Simulation summary

PBEsol predicts that ScAgS₂ [P3m1, #156] has a harmonic average of the effective mass of holes over crystal directions of 0.435 m0, a G_VRH of 21.68 GPa, an E_VRH of 59.64 GPa, a single-crystal elastic constant C11 of 115.0 GPa and a single-crystal elastic constant C12 of 53.79 GPa.